First-principles data

Li2MgSiTe4 (Pc) by r2SCAN -> shear modulus 11 GPa, Young's modulus 30 GPa